Calculated properties

formula, space group, system, experiment, functional, remark, result
triclinic Cd2Hg2Se2TeS, P1, -, -, r2SCAN+D3(BJ), -, calculated E_g (direct) 0.298 eV
monoclinic CdCu2SiSTe2Se, Cm, shear strain of +1.2% between the [100] and [010] directions, -, GW (G0W0@HSE06), -, calculated E_g (direct) 1.288 eV
BaSr3SbBr5, Imm2, -2.4% biaxial strain in the (010) plane, -, hybrid DFT (HSE06), -, calculated E_g (direct) 1.923 eV
tetragonal ordered Sc0.5Al0.5N, P4/mmm, under biaxial strain of +0.8% in the (001) plane, -, DFT-LDA, -, calculated E_g (direct) 0.626 eV
tetragonal CrCu2S4, I-42m, P = 2 GPa, -, rVV10, -, calculated E_g (direct) 0.619 eV
rhombohedral Ga3In2P4Sb, R3m, -, -, hybrid DFT (HSE06), -, calculated E_g (direct) 0.359 eV; hole eff. mass (directional harmonic avg.) 0.187 m_e
trigonal Ag2SrSe2, P-3m1, -, -, hybrid DFT (HSE06), -, calculated E_g (direct) 1.456 eV; hole eff. mass (directional harmonic avg.) 0.312 m_e; G_VRH 21.07 GPa; isotropic Young's modulus in the Voigt–Reuss–Hill (VRH) scheme 55.38 GPa; second-order elastic constant C11 83.50 GPa; second-order elastic constant C12 34.43 GPa
PbAl4Sb4S, R3m, on the lattice of CdAl4Sb4S, -, hybrid DFT (HSE06), -, calculated E_g (direct) 1.342 eV
monoclinic In2Ga3As4Sb, Cm, -, -, hybrid DFT (HSE06), -, calculated E_g (direct) 0.627 eV; hole eff. mass (directional harmonic avg.) 0.089 m_e
tetragonal ZrO2, -, -, "ZrO2 (tetragonal, P42/nmc): smallest direct gap 5.87 eV (film, nanostructure, 5 nm layers in Al2O3 nanolaminate, Al2O3 absorption subtracted, optical transmission and reflection)", hybrid DFT (HSE06), -, calculated E_g (direct) 5.818 eV
tetragonal MgCaK2As2, P-4m2, -, -, rVV10, -, calculated E_g (direct) 1.148 eV
Pb4SnS4Se, R-3m, -, -, HISS, -, calculated E_g (direct) 0.691 eV
monoclinic PdNaCsO2, C2/m, -, -, hybrid DFT (HSE06), -, calculated E_g (direct) 2.240 eV
Mg4SiGeO8, P3m1, -, -, hybrid DFT (HSE06), -, calculated E_g (direct) 5.917 eV
orthorhombic BiAlO4, Cmcm, -, -, DFT (PBEsol), doubtful: the gap is so narrow that the bands may be crossed or inverted, calculated E_g (direct) 0.193 eV
monoclinic AlBN2, Cm, under biaxial strain of -0.5% in the (100) plane, -, hybrid DFT (HSE06), -, calculated E_g (direct) 4.922 eV
trigonal Ca3Se2Te, P-3m1, -, -, DD-RSH-CAM, -, calculated E_g (direct) 3.649 eV
tetragonal VTlCs2Se4, I-42m, P = 1 GPa, -, hybrid DFT (HSE06), -, calculated E_g (direct) 2.427 eV
AuGaSe2, P1, -, -, HSE06+D3(BJ), -, calculated E_g (direct) 1.764 eV
trigonal Al2BAs3, P3m1, under biaxial strain of +1% in the (0001) plane, -, hybrid DFT (HSE06), -, calculated E_g (direct) 1.117 eV
W2S3Te, P3m1, -1% uniaxial strain along [11-20], -, r2SCAN+D3(BJ), -, calculated E_g (direct) 1.103 eV
PdO2, R-3m, -, -, DD-RSH-CAM, -, calculated E_g (direct) 3.677 eV
ZrSn3S7Se, R3m, on the lattice of TiSn3S7Se, -, HSE12, -, calculated E_g (direct) 1.633 eV
orthorhombic ordered Cd0.5Mg0.5S, Pmn2_1, -, -, hybrid DFT (HSE06), -, calculated E_g (direct) 3.042 eV